Calculated properties

Compound	Functional	Remark	Result
gas-phase reaction GeMe3I → GeMe2I + Me	a collision-limit estimate on r2SCAN-D4//PBE0-D3(BJ)	not checked against measurements	maximum possible log10 k∞ at 200 °C, k∞ in s⁻¹ -14.1; maximum possible log10 k∞ at 300 °C, k∞ in s⁻¹ -8.4; maximum possible log10 k∞ at 400 °C, k∞ in s⁻¹ -4.3
Ni diffusion along the Σ9 (114)[1-10] symmetric tilt grain boundary in bcc W	r2SCAN	this method missed its lab check; may depend on the cell's width	activation energy for diffusion along [22-1] (including any defect formation energy) 4.49 eV; activation energy in the easiest direction minus the bulk value -3.16 eV; Qgb − Qv + E_seg (minimum over directions, E_seg < 0 for segregation) -4.86 eV